- Sr2RuPbO6 (P4/mmm): GGA-PBEsol (remark: doubtful) average DOS within approximately ±0.2 eV of the Fermi level 0.202 states/eV per atom, spin polarisation of the electronic states near the Fermi level -44.28 %, largest single-site spin moment (m_max) 1.637 μB
- Mn2Pd3Ag3 (I4mm): GGA-PBEsol average DOS within approximately ±0.2 eV of the Fermi level 0.343 states/eV per atom, spin polarisation of the electronic states near the Fermi level -7.95 %, largest single-site spin moment (m_max) 3.978 μB
- Mn2SSe (P-6m2), at 4 GPa: r²SCAN (remark: doubtful: it relaxed to a cell whose proportions differ from the given one's by over 8%) average DOS within approximately ±0.2 eV of the Fermi level 0.164 states/eV per atom, average electron speed at the Fermi level 2.954 10⁵ m/s, spin polarisation of the electronic states near the Fermi level 5.48 %, largest single-site spin moment (m_max) 4.418 μB
- ReSSe, two-dimensional crystal: DFT-LDA average DOS within approximately ±0.2 eV of the Fermi level 0.515 states/eV per atom, mean in-plane stiffness (2D Young's modulus) 127.0 N/m
- TaAlW5Mo (R3m): r²SCAN average DOS within approximately ±0.2 eV of the Fermi level 0.621 states/eV per atom
- orthorhombic FeCoPtNi (Pmmm): GGA-PBEsol average DOS within approximately ±0.2 eV of the Fermi level 0.717 states/eV per atom, spin polarisation of the electronic states near the Fermi level -42.48 %, largest single-site spin moment (m_max) 2.830 μB
- cubic ordered GaP0.25Sb0.75 (P-43m): GGA-PBE (remark: doubtful) average DOS within approximately ±0.2 eV of the Fermi level 0.023 states/eV per atom
- rhombohedral ordered NiGe0.25Si0.75 (R3), (0001) in-plane biaxial strain of +1%, no out-of-plane cell relaxation: GGA-PBE average DOS within approximately ±0.2 eV of the Fermi level 0.370 states/eV per atom, elastic strain energy 2.712 meV/atom, average in-plane stress (tensile positive) 3.483 GPa
- WPb2 (P6222), +1% biaxial strain in the (0001) plane: GGA-PBEsol average DOS within approximately ±0.2 eV of the Fermi level 0.655 states/eV per atom, elastic strain energy 2.134 meV/atom, average in-plane stress (tensile positive) 1.335 GPa
- trigonal niobium(IV) sulfide (NbS2) (P-3m1): PBE+D3(BJ) average DOS within approximately ±0.2 eV of the Fermi level 0.541 states/eV per atom, average electron speed at the Fermi level 4.849 10⁵ m/s, Hill-averaged shear modulus GH 41.67 GPa, VRH-averaged elastic modulus E 99.02 GPa, elastic constant C11 175.5 GPa, elastic constant C12 33.13 GPa
- trigonal Hf2Nb (P-3m1), at 4 GPa: r²SCAN average DOS within approximately ±0.2 eV of the Fermi level 0.839 states/eV per atom
- orthorhombic Co3PdB2 (Fmm2), -1.5% strain applied along the [001] axis: GGA-PBEsol average DOS within approximately ±0.2 eV of the Fermi level 1.153 states/eV per atom, spin polarisation of the electronic states near the Fermi level -56.23 %, largest single-site spin moment (m_max) 0.917 μB, elastic strain energy 1.678 meV/atom, uniaxial stress σ (positive in tension) -4.055 GPa
- tetragonal CdNiCl4 (I-4), fixed CdZnCl4 cell: GGA-PBE average DOS within approximately ±0.2 eV of the Fermi level 1.171 states/eV per atom, spin polarisation of the electronic states near the Fermi level -100 %, largest single-site spin moment (m_max) 1.465 μB
- CuPt-ordered Ga2AsSb (R3m): GGA-PBEsol average DOS within approximately ±0.2 eV of the Fermi level 0.035 states/eV per atom
- hexagonal zirconium(III) nitride (ZrN) (P6_3/mmc): GGA-PBEsol average DOS within approximately ±0.2 eV of the Fermi level 0.370 states/eV per atom, average electron speed at the Fermi level 4.649 10⁵ m/s
- Co4GeSi3 (Pm): r²SCAN+rVV10 average DOS within approximately ±0.2 eV of the Fermi level 0.264 states/eV per atom, spin polarisation of the electronic states near the Fermi level 1.36 %, largest single-site spin moment (m_max) 0.577 μB
- rhombohedral ZrPd4AuZn2 (R-3m), at 2.5 GPa: GGA-PBE average DOS within approximately ±0.2 eV of the Fermi level 0.553 states/eV per atom
- hexagonal ordered Ni2Ge0.5Si0.5 (P-6m2): r²SCAN+rVV10 average DOS within approximately ±0.2 eV of the Fermi level 0.550 states/eV per atom
- Li2Sn2C3 (R3m): PW91 average DOS within approximately ±0.2 eV of the Fermi level 0.327 states/eV per atom
- Cs2InPBr6 (P4/mmm): WC (remark: doubtful) average DOS within approximately ±0.2 eV of the Fermi level 0.138 states/eV per atom
- tetragonal Ni5Co4Pd (P4/m): GGA-PBEsol average DOS within approximately ±0.2 eV of the Fermi level 1.404 states/eV per atom, spin polarisation of the electronic states near the Fermi level -78.81 %, largest single-site spin moment (m_max) 1.723 μB
- rhombohedral ZnIn5 (R32): r²SCAN average DOS within approximately ±0.2 eV of the Fermi level 0.433 states/eV per atom
- monoclinic Co2Au2In3Al3 (Pm), (001)-plane biaxial strain: +1.2%: r²SCAN (remark: doubtful) average DOS within approximately ±0.2 eV of the Fermi level 0.316 states/eV per atom
- trigonal Ta2WMo2C5 (P3m1): GGA-PBEsol average DOS within approximately ±0.2 eV of the Fermi level 0.409 states/eV per atom
- monoclinic W2MoGe3Si3 (Cm), (001) in-plane biaxial strain of +1.5%, no out-of-plane cell relaxation: rev-vdW-DF2 average DOS within approximately ±0.2 eV of the Fermi level 0.172 states/eV per atom
- trigonal HfTiVTe6 (P3m1): DFT-LDA average DOS within approximately ±0.2 eV of the Fermi level 0.563 states/eV per atom, spin polarisation of the electronic states near the Fermi level 14.91 %, largest single-site spin moment (m_max) 0.908 μB
- FeTaSe4 (P-6m2), on the lattice of FeTaS4: DFT-LDA average DOS within approximately ±0.2 eV of the Fermi level 0.702 states/eV per atom, spin polarisation of the electronic states near the Fermi level -8.07 %, largest single-site spin moment (m_max) 1.419 μB
- orthorhombic GaB3N2Sb2 (Pmm2): r²SCAN average DOS within approximately ±0.2 eV of the Fermi level 0.089 states/eV per atom
- TaNbO4 (Cmmm), at 12 GPa: r²SCAN average DOS within approximately ±0.2 eV of the Fermi level 0.430 states/eV per atom
- orthorhombic Sn5ZnP2BiAs (Amm2): GGA-PBEsol average DOS within approximately ±0.2 eV of the Fermi level 0.439 states/eV per atom
- hexagonal Pd3Ni3GeSi2 (P-6), (0001) in-plane biaxial strain of +1.5%, no out-of-plane cell relaxation: PBE+rVV10L average DOS within approximately ±0.2 eV of the Fermi level 0.278 states/eV per atom
- orthorhombic WAg (Cmmm), at 2.5 GPa: revPBE average DOS within approximately ±0.2 eV of the Fermi level 0.653 states/eV per atom, average electron speed at the Fermi level 5.753 10⁵ m/s